Simulation summary

Calculations on ZrTi2Pt9 (P-3m1) with WC (remark: doubtful: it includes the strain energy of another functional's geometry) yield a ΔH_mix relative to TiPt3 (Pm-3m) and ZrPt3 (Pm-3m) of 9.669 meV per atom.